DFT results

## TaPtSi (space group P$\bar{6}$2m)
r2SCAN results
bulk modulus B$_{0}$: 239 GPa

## Eu$_{2}$CN$_{2}$O$_{2}$ (space group P$\bar{3}$m1)
SevenNet-0 (machine-learned potential) results
formation energy from the elements: -1.68 eV atom⁻¹